Calculated properties

[PBEsol] CsRbSn2O3 in C2, in the unit cell of CsKSn2O3 (remark: doubtful): total (electronic + ionic) dielectric constant = 9
[PBEsol] CsLi2N in P1 (remark: doubtful): total (electronic + ionic) dielectric constant = 26
[PBEsol] Mg4SSe2Te in R3m: total (electronic + ionic) dielectric constant = 8
[PBEsol] CdInGaSe2Te2 in C2, external pressure of 4 GPa (remark: doubtful): total (electronic + ionic) dielectric constant = 13
[r2SCAN+D3(BJ)-ATM] half-Heusler TiPtGe in F-43m, +1.5% [110] uniaxial strain: total (electronic + ionic) dielectric constant = 22
[r²SCAN] Ca2VAsO7 in Cm, +1% uniaxial strain along [100], other dimensions held: total (electronic + ionic) dielectric constant = 8
[PBEsol] MgCd2HgTe4 in I-42m (remark: doubtful): total (electronic + ionic) dielectric constant = 13
[PBEsol] BaP2B2O7 in R-3m: total (electronic + ionic) dielectric constant = 9
[PBEsol] Ba2AuO2Cl in R-3m, -1% biaxial strain in the (11-20) plane: total (electronic + ionic) dielectric constant = 9
[r²SCAN] K2LiScI2Br4 in I4/m, +1.5% biaxial strain in the (110) plane, other dimensions held: total (electronic + ionic) dielectric constant = 16
[r²SCAN] SrAl2Se4 in P4/nbm: total (electronic + ionic) dielectric constant = 9
[PBEsol] Ag6N2O6SeS in R3 (remark: doubtful): total (electronic + ionic) dielectric constant = 9